Computed values

Crystal & Space group & Method & Remark & Transverse speed of sound in a polycrystal [km/s] & Elastic Debye temperature [K] \\
\hline
TiTaAl2 & Pmmm & DFT-PBEsol & - & 3.141 & 413.3 \\
Cd$_{3}$CuTh$_{8}$ & P422 & SevenNet-0 (machine-learned potential) & - & 1.042 & 114.5 \\
SSe$_{2}$TeZn$_{4}$ & Pm & Stillinger-Weber (force field) & - & 2.595 & 301.4 \\
CdSSe$_{2}$Te$_{2}$Zn$_{4}$ & Cm & Stillinger-Weber (force field) & - & 2.454 & 278.0 \\
Ga2Al2AsP3 & Fmm2 & SevenNet-l3i5 (machine-learned potential) & - & 3.281 & 392.2 \\
Al$_{3}$InP$_{4}$ & P-43m & GFN1-xTB (tight binding) & - & 3.230 & 380.1 \\
Ni$_{12}$Pd$_{2}$Pt & C2/m & MACE-MPA-0 (machine-learned potential) & - & 2.935 & 426.6 \\
Ga4Sb3P & P-43m & PET-MAD-S 1.6 (machine-learned potential) & - & 2.469 & 273.7 \\
AlAs$_{5}$Ga$_{4}$ & Imm2 & MACE-MPA-0 (machine-learned potential) & - & 2.654 & 307.2 \\
AlIn$_{3}$N$_{4}$ & P-43m & DFT-PBEsol & - & 3.203 & 441.9 \\
CsKAg2TiTe4 & Pma2 & PET-OMat-S+D3(BJ) (machine-learned potential) & - & 1.381 & 143.3 \\
HfZrSi2S2 & Imma & PET-OMat-S+D3(BJ) (machine-learned potential) & - & 3.937 & 509.6 \\
C$_{2}$Hf$_{2}$NZr & P2/m & PET-OMat-S (machine-learned potential) & - & 3.968 & 563.7 \\
In2AlGaP2As2 & Fmm2 & DFT-r2SCAN & - & 2.918 & 334.3 \\
Co$_{4}$CuIrMoW & Pm & PET-OMat-S (machine-learned potential) & - & 2.947 & 423.6 \\
Cd6S3TeSe2 & P31m & PET-OMat-S+D3(BJ) (machine-learned potential) & - & 1.613 & 178.9 \\
BaSrF2I2 & Imma & PET-MAD-S 1.6 (machine-learned potential) & doubtful: it relaxed to a cell whose proportions differ from the given one's by over 8% & 1.769 & 192.2 \\
Al$_{2}$AsGa$_{3}$Sb$_{4}$ & Imm2 & DFT-PBEsol & - & 2.527 & 276.9 \\
Si$_{7}$Sn & P-43m & MACE-MPA-0 (machine-learned potential) & - & 3.666 & 433.1 \\
H$_{4}$KNaPd & I-4m2 & DFT-PBEsol & - & 1.773 & 235.9 \\
GeO$_{16}$Si$_{6}$Sn & C2 & rigid-ion Morse (force field) & - & 3.035 & 392.1 \\
In2Al2AsSb3 & Pm & DFT-PBEsol & - & 2.177 & 232.5 \\
Co$_{4}$CuNi & Cm & EAM (force field) & - & 2.754 & 410.6 \\
Al$_{2}$GaInO$_{6}$ & R3 & DFT-PBE & - & 4.133 & 634.7 \\
Ti4C3N & Pm-3m & PET-OMAD-S (machine-learned potential) & - & 5.696 & 881.0 \\
N$_{4}$Nb$_{3}$O$_{4}$Ta & Cm & MACE-MPA-0 (machine-learned potential) & - & 3.159 & 438.9 \\
Ge$_{2}$Mg$_{3}$N$_{3}$P$_{3}$Si & P31m & DFT-PBEsol & - & 3.586 & 469.0 \\
GeS$_{3}$Sc$_{2}$Se & Imm2 & PET-OMAD-S (machine-learned potential) & - & 3.179 & 383.1 \\
Fe$_{3}$Ti$_{2}$V & P-3m1 & PET-OMat-S (machine-learned potential) & - & 3.249 & 466.9 \\
Al$_{3}$AsO$_{12}$P$_{2}$ & C2 & MACE-MPA-0+D3(BJ) (machine-learned potential) & - & 3.261 & 449.7 \\
Mg$_{6}$SSe$_{2}$Te$_{3}$ & P-62m & DFT-PBE & - & 2.333 & 272.1 \\
Ir$_{3}$Se$_{5}$Te & Cm & PET-OMat-S (machine-learned potential) & - & 2.151 & 259.3 \\